| formula | space group | case | theory | remark | result |
|---|---|---|---|---|---|
| LaZrTaN$_3$ | P2$_1$/m | neutral V$_{\mathrm{La}}$, 24-atom cell, from the pure elements | hybrid DFT (HSE06) | doubtful: it includes the strain energy of another functional's geometry | E$_f$ 3.76 eV |
| V2WFe | Fm-3m | Mn substituting for V, 1 in 16 | DFT (r2SCAN) | doubtful: the cells may be in different spin or electronic states, so their differences needn't come from the stated change | substitutional energy -1.39 eV |
| YHfIr$_2$ | P4/mmm | Na$_{\mathrm{Hf}}$, 1 in 8 | PET-OMat-S (machine-learned potential) | - | substitutional energy 2.82 eV |
| In$_5$P$_3$As$_2$(11-20) surface | R-3m | 7.8 Å film | hybrid DFT (HSE06) | - | workfunction 4.86 eV |
| TiHfTaSe$_6$ | Cm | 2D sheet, 2 layers | DFT (LDA) | - | theoretical band gap 0.00 eV |
| MgZrRhIn | F-43m | (110) surface, 11.6 Å film | LDA+SOC | - | workfunction 4.07 eV |
| NbFeNiGa | I-4m2 | - | PET-OMat-S (machine-learned potential) | - | elastic stiffness c44 85.30 GPa; Poisson's ratio (Hill) 0.338; longitudinal sound speed in the polycrystalline material 5.661 km s⁻¹; polycrystalline transverse sound velocity 2.799 km s⁻¹; Debye temperature (elastic) 394.8 K |
| Mg$_2$TaPt$_3$ | P4/mmm | Zn$_{\mathrm{Mg}}$, 1 in 8 | rev-vdW-DF2 | - | density of states within about 0.4 eV of the Fermi energy 0.416 states/eV per atom |
| ZrTiPt$_2$Si$_2$ | P-4m2 | - | DD-r2SCANH | - | theoretical largest E$_g$ near the Fermi energy 1.550 eV; theoretical electronic gap between occupied and empty levels 1.550 eV |
| YbBi$_2$O$_4$I | P4/mmm | neutral V$_{\mathrm{Bi}}$, 32-atom cell | HISS | - | density of states within about 0.4 eV of the Fermi energy 0.545 states/eV per atom |
| FeCu$_2$Al$_4$(101) surface | I4/mmm | 3.8 Å film | PET-OMAD-S (machine-learned potential) | - | surface energy γ 1.65 J/m2 |
| KNa2VO4 | I-42m | - | DFT-PBEsol | - | atomic volume 14.9 Å³/atom |
| CdZnSeTe | Pmn21 | Ga substituting for Zn, 25% Ga | DFT (r2SCAN) | - | lattice constant a 4.414 Å; b lattice parameter 8.753 Å; cell parameter along the c axis 6.018 Å; avg. dopant–NN distance (4 neighbors) 2.647 Å; per-atom volume change ΔV/V$_0$ 2.348 % |
| Ca4ZrPd5 | P4/mmm | (101) surface, 10.1 Å film | DFT (r2SCAN) | - | surface energy γ 1.30 J/m2 |
| α-ThSi2-type LaGe2 | I41/amd | Al substituting for Ge, 1 in 20 | DFT-PBEsol | - | density of states within about 0.4 eV of the Fermi energy 0.456 states/eV per atom |
| CuSnSb$_2$(110) surface | I-42d | 10.9 Å film | hybrid DFT (HSE06) | - | theoretical band gap 0.00 eV |